First-principles data

Formula & Space group & Method & Result & observed \\
\hline
Th(UO2)6(SO4)8 & Fm-3 & r2SCAN & density 3.58 g/cm3; E$_{hull}$ (compound itself excluded from the hull) 40 meV atom⁻¹; atomization energy per atom 5.48 eV/atom & - \\
cubic Nb$_{3}$Sn & - & r2SCAN & density 8.85 g/cm3; atomization energy per atom 5.87 eV/atom; DOS at the Fermi level 1.38 per eV per atom & density 8.92 g/cm³ (Cr3Si type, from X-ray cell, X-ray density) \\
Bi2UO6 & P-3m1 & r2SCAN & density 9.99 g/cm3; E$_{hull}$ (compound itself excluded from the hull) 22 meV atom⁻¹; atomization energy per atom 5.21 eV/atom & - \\
As2 Cd2 Pb1 & P-3m1 & r²SCAN+rVV10 & density 7.74 g/cm3; E$_{hull}$ (compound itself excluded from the hull) -29 meV atom⁻¹; atomization energy per atom 2.54 eV/atom & - \\
SnP2N4 & Cm & r²SCAN+rVV10 & density 4.51 g/cm3; atomization energy per atom 4.62 eV/atom & - \\
GaPH3Cl & Cm & r²SCAN+D4 & density 2.27 g/cm3; E$_{hull}$ (compound itself excluded from the hull) 73 meV atom⁻¹ & - \\
S1 Zr2 & Pnnm & r²SCAN+rVV10 & density 6.41 g/cm3; E$_{hull}$ (compound itself excluded from the hull) -11 meV atom⁻¹; atomization energy per atom 6.30 eV/atom; DOS at the Fermi level 0.55 per eV per atom & - \\
TiMoO2(PO4)2 & P4/n & r²SCAN+rVV10 & density 3.82 g/cm3; atomization energy per atom 5.85 eV/atom & - \\
Al4 Li3 W1 & Im-3m & r2SCAN & density 4.44 g/cm3; E$_{hull}$ (compound itself excluded from the hull) 64 meV atom⁻¹; atomization energy per atom 3.51 eV/atom; DOS at the Fermi level 0.32 per eV per atom & - \\
NaInSe2 & R-3m & r2SCAN & density 5.10 g/cm3; E$_{hull}$ (compound itself excluded from the hull) -45 meV atom⁻¹; atomization energy per atom 3.14 eV/atom & - \\
CsSb(PO4)2 & R-3 & r2SCAN & density 3.92 g/cm3; E$_{hull}$ (compound itself excluded from the hull) -36 meV atom⁻¹; atomization energy per atom 4.92 eV/atom & - \\
Cu1 Ir4 Re3 & P-6m2 & r2SCAN & density 20.50 g/cm3; E$_{hull}$ (compound itself excluded from the hull) 99 meV atom⁻¹; atomization energy per atom 7.03 eV/atom; DOS at the Fermi level 0.65 per eV per atom & - \\
Ag1 Br4 Li3 & Pm-3m & r²SCAN+rVV10 & density 4.29 g/cm3; E$_{hull}$ (compound itself excluded from the hull) 22 meV atom⁻¹; atomization energy per atom 3.13 eV/atom & - \\
Se2 Si1 & P2$_{1}$/c & r²SCAN+rVV10 & density 3.87 g/cm3; E$_{hull}$ (compound itself excluded from the hull) -504 meV atom⁻¹; atomization energy per atom 3.91 eV/atom & Se2 Si1 (phase not stated): density 3.665 g/cm³, cohesive energy 3.61 eV per atom (heats of formation) \\
Cs2 Se3 Zr1 & Cmcm & r²SCAN+rVV10 & density 4.47 g/cm3; E$_{hull}$ (compound itself excluded from the hull) -86 meV atom⁻¹; atomization energy per atom 4.25 eV/atom & - \\
Al1 Ba1 Be1 I7 & P1 & r2SCAN & density 3.96 g/cm3; E$_{hull}$ (compound itself excluded from the hull) 36 meV atom⁻¹; atomization energy per atom 2.94 eV/atom & - \\
Co1 In5 Th1 & P4/mmm & PBE & density 8.66 g/cm3; E$_{hull}$ (compound itself excluded from the hull) 4 meV atom⁻¹; atomization energy per atom 3.47 eV/atom; DOS at the Fermi level 0.67 per eV per atom & - \\
zircon-type NbBO$_{4}$ & - & r²SCAN+rVV10 & density 5.26 g/cm3; E$_{hull}$ (compound itself excluded from the hull) -73 meV atom⁻¹; atomization energy per atom 6.94 eV/atom & density 5.27 g/cm³ (zircon type, X-ray density) \\
hexagonal LiIO$_{3}$ & - & r2SCAN & density 4.52 g/cm3; E$_{hull}$ (compound itself excluded from the hull) -66 meV atom⁻¹; atomization energy per atom 3.27 eV/atom & density 4.49 g/cm³ (hexagonal, 298 K, X-ray density) \\
half-Heusler LiMgSb & F-43m & r2SCAN & density 3.48 g/cm3; E$_{hull}$ (compound itself excluded from the hull) -85 meV atom⁻¹; atomization energy per atom 2.64 eV/atom & - \\
Cu1 Pt2 Ta1 & Pmmn & PBE & density 17.40 g/cm3; E$_{hull}$ (compound itself excluded from the hull) -32 meV atom⁻¹; atomization energy per atom 6.28 eV/atom; DOS at the Fermi level 0.39 per eV per atom & - \\
La4 O4 Se3 & Amm2 & r2SCAN & density 6.10 g/cm3; E$_{hull}$ (compound itself excluded from the hull) -37 meV atom⁻¹; atomization energy per atom 6.28 eV/atom & density 6.19 g/cm³ (single crystal, directly measured density) \\
alpha-GeTe & R3m & r²SCAN+rVV10 & density 6.10 g/cm3 & density 6.14 g/cm³ \\
As1 Ge3 Pt2 Y2 & Immm & r2SCAN & density 9.21 g/cm3; E$_{hull}$ (compound itself excluded from the hull) 110 meV atom⁻¹; atomization energy per atom 5.20 eV/atom; DOS at the Fermi level 0.18 per eV per atom & - \\
B2 Lu1 Rh3 & P6/mmm & PBE & density 10.69 g/cm3; E$_{hull}$ (compound itself excluded from the hull) 5 meV atom⁻¹; atomization energy per atom 6.34 eV/atom; DOS at the Fermi level 0.37 per eV per atom & - \\
Cl2 K1 Tl1 & P4/mmm & optB86b-vdW & density 4.84 g/cm3; E$_{hull}$ (compound itself excluded from the hull) 18 meV atom⁻¹ & - \\
Ac3 As1 & P-6m2 & r2SCAN & density 7.54 g/cm3; E$_{hull}$ (compound itself excluded from the hull) 214 meV atom⁻¹; atomization energy per atom 4.05 eV/atom; DOS at the Fermi level 0.68 per eV per atom & - \\
As1 Ge1 La2 Pd2 & P-6m2 & r2SCAN & density 7.74 g/cm3; E$_{hull}$ (compound itself excluded from the hull) 21 meV atom⁻¹; atomization energy per atom 5.00 eV/atom; DOS at the Fermi level 0.52 per eV per atom & - \\
Al1 Au1 Se4 Zn2 & I-4 & r2SCAN & density 5.93 g/cm3; E$_{hull}$ (compound itself excluded from the hull) 72 meV atom⁻¹; atomization energy per atom 3.21 eV/atom & - \\
In1 Pb1 Te2 & R-3m & PBE & density 7.22 g/cm3; E$_{hull}$ (compound itself excluded from the hull) 58 meV atom⁻¹; atomization energy per atom 2.84 eV/atom; DOS at the Fermi level 0.53 per eV per atom & - \\
rutile GeO$_{2}$ & P4$_{2}$/mnm & r2SCAN & density 6.22 g/cm3; E$_{hull}$ (compound itself excluded from the hull) -472 meV atom⁻¹; atomization energy per atom 5.00 eV/atom & density 6.3 g/cm³ (tetragonal), cohesive energy 340.9 kcal/mol (rutile) \\
Ta2 Ti1 W1 & Fm-3m & r²SCAN+rVV10 & density 14.53 g/cm3; atomization energy per atom 7.51 eV/atom; DOS at the Fermi level 1.106 per eV per atom & - \\